MgRuIn2 (Cmcm), Os substituting for Ru, 1 in 6
functional: DFT-r2SCAN
substitution energy E$_{sub}$: 0.76 eV

γ-Nb$_{4}$N$_{3}$ (#139), Mg on the Nb site (4-fold site), 1 of 20 replaced
functional: DFT-HSE06
substitution energy E$_{sub}$: 1.34 eV

Y$_{2}$CuTe (#11), Co on the Cu site, 1 of 8 replaced
functional: DFT-r2SCAN
substitution energy E$_{sub}$: 0.45 eV

Fe3Ge (Fm-3m), Cu substituting for Fe (next to 8 Fe), 1 in 24
functional: DFT-PBEsol
substitution energy E$_{sub}$: 0.71 eV

Zr$_{3}$Cu$_{4}$Ge$_{2}$ (#157), Li on the Cu site (9-fold site), 1 of 12 replaced
functional: DFT-PBEsol
substitution energy E$_{sub}$: 0.79 eV

SrSnO$_{3}$ (#167), Sb on the Sn site, 1 of 8 replaced
functional: MACE-MPA-0 (machine-learned potential)
substitution energy E$_{sub}$: 0.41 eV

Cu3Au-type VIr$_{3}$, Cd on the vanadium site, 1 of 8 replaced
functional: DFT-r2SCAN
substitution energy E$_{sub}$: 2.64 eV

ScAu$_{5}$ (#189), Ga on the Au site (next to 10 Au and 2 Sc), 1 of 30 replaced
functional: PET-MAD-S 1.6 (machine-learned potential)
substitution energy E$_{sub}$: -0.33 eV

Sr$_{3}$Ag$_{11}$ (#12), Ca on the Sr site (16-fold site), 1 of 6 replaced
functional: rMS-RPBEl
remark: doubtful: it includes the strain energy of another functional's geometry
substitution energy E$_{sub}$: -0.04 eV

Sn4SbP2 (R-3m), Al substituting for Sn (6-fold site), 1 in 16
functional: DFT-r2SCAN
substitution energy E$_{sub}$: -0.07 eV

Ca$_{2}$In$_{8}$Sn (#65), Sc on the Ca site, 1 of 6 replaced
functional: DFT (LDA)
remark: doubtful: it includes the strain energy of another functional's geometry
substitution energy E$_{sub}$: 0.21 eV

beta-Ti$_{3}$Au, Na on the Au site, 1 of 8 replaced
functional: DFT-HSE06
substitution energy E$_{sub}$: 4.95 eV

Ag6GeSO8 (I41/amd), W substituting for Ag (5-fold site), 1 in 12
functional: AM05
remark: doubtful: it includes the strain energy of another functional's geometry
substitution energy E$_{sub}$: 0.36 eV

Cs2Hg3Sn2S8 (P-1), Bi substituting for Hg (3-fold site), 1 in 6
functional: MS1
remark: doubtful: it includes the strain energy of another functional's geometry
substitution energy E$_{sub}$: 1.37 eV

Rb$_{2}$ThPbS$_{4}$ (#10), Sr on the Pb site, 1 of 4 replaced
functional: rev-vdW-DF2
remark: doubtful: it includes the strain energy of another functional's geometry
substitution energy E$_{sub}$: -3.30 eV

FeZnSn$_{2}$O$_{6}$ (#146), Co on the Fe site, 1 of 4 replaced
functional: DFT-r2SCAN
remark: doubtful: the cells may differ in a second way, such as a distortion that only some of them made, so their differences needn't come from the stated change
substitution energy E$_{sub}$: -0.53 eV

As$_{2}$SSe$_{2}$ (#2), Si on the As site (next to 3 Se), 1 of 12 replaced
functional: HSE06+D3(BJ)
remark: doubtful: it includes the strain energy of another functional's geometry
substitution energy E$_{sub}$: 0.15 eV

TaTe$_{2}$Br$_{2}$ (#12), I on the Te site (4-fold site), 1 of 16 replaced
functional: r2SCAN+D3(BJ)
substitution energy E$_{sub}$: -0.17 eV

Zr4Bi3 (I-43d), Sb substituting for Bi, 1 in 12
functional: r2SCAN+SOC
substitution energy E$_{sub}$: -0.96 eV

tetragonal Ag<sub>2</sub>BeSnTe<sub>4</sub> (I-42m), Cu-for-Ag substitution (CuAg), 1 in 8
functional: DFT-r2SCAN
substitution energy E$_{sub}$: -0.04 eV

ScZn$_{2}$BiO$_{6}$ (#146), Au on the Zn site (site 2 of 2), 1 of 8 replaced
functional: r2SCAN+D3(BJ)
remark: doubtful: it includes the strain energy of another functional's geometry
substitution energy E$_{sub}$: 5.15 eV

TiSnPt$_{2}$Se$_{8}$ (#2), Nb on the Pt site, 1 of 4 replaced
functional: rVV10
substitution energy E$_{sub}$: -0.51 eV

YPt$_{2}$Cu (#139), Ta on the Y site, 1 of 8 replaced
functional: DFT-r2SCAN
remark: doubtful
substitution energy E$_{sub}$: 0.73 eV

CaY$_{2}$HfAs$_{4}$ (#10), Bi on the Ca site, 1 of 4 replaced
functional: DFT-PBEsol
substitution energy E$_{sub}$: 2.89 eV

α-Pt$_{2}$Si, Nb on the Si site, 1 of 8 replaced
functional: DFT-HSE06
remark: doubtful: it includes the strain energy of another functional's geometry
substitution energy E$_{sub}$: 2.01 eV

Ru$_{4}$Cu$_{3}$O$_{12}$ (#204), S on the O site, 1 of 24 replaced
functional: DFT-r2SCAN
substitution energy E$_{sub}$: 2.60 eV

IrCuAl$_{2}$ (#67), Zn on the Al site (14-fold site), 1 of 24 replaced
functional: DFT-HSE06
remark: doubtful
substitution energy E$_{sub}$: 0.49 eV

NbV$_{2}$ (#194), Ti on the vanadium site (6-fold site), 1 of 24 replaced
functional: SevenNet-0 (machine-learned potential)
substitution energy E$_{sub}$: 0.28 eV

tetragonal Br<sub>2</sub>Cl<sub>4</sub>PtTl<sub>2</sub> (I4/mmm), Bi-for-Pt substitution (BiPt), 1 in 4
functional: DFT-r2SCAN
substitution energy E$_{sub}$: -0.50 eV

YCuSi (#194), Al on the Si site, 1 of 8 replaced
functional: DFT-r2SCAN
substitution energy E$_{sub}$: 1.11 eV

Sc$_{3}$Zr (#12), Lu on the Sc site (site 1 of 3), 1 of 24 replaced
functional: OFR2
remark: doubtful: it includes the strain energy of another functional's geometry
substitution energy E$_{sub}$: 0.09 eV

β-HgS, Re on the Hg site, 1 of 16 replaced
functional: DFT-r2SCAN
remark: doubtful
substitution energy E$_{sub}$: 1.67 eV